Simulation summary

According to DFT (r2SCAN), La₃Os (Pnma) has a density of 8.03 g/cm³, an energy above competing phases of 22 meV/atom, a cohesive energy of 5.14 eV/atom and a states at Fermi level of 1.11 per eV per atom.
At the r²SCAN+rVV10 level, AuSSb (Pnma) shows a density of 7.52 g/cm³, an energy above competing phases of 233 meV/atom, a cohesive energy of 3.18 eV/atom and a states at Fermi level of 0.08 per eV per atom.